The reaction O-H* + V(NMe2)4 → O-V(NMe2)3* + HNMe2 (first ligand exchange) on OH-terminated α-cristobalite SiO2(101), 4.9 single SiOH/nm² (1.63 nm² cell) was studied in r2SCAN+rVV10, where its formed V-O bond length in the final state (FS) equals 1.86 Å.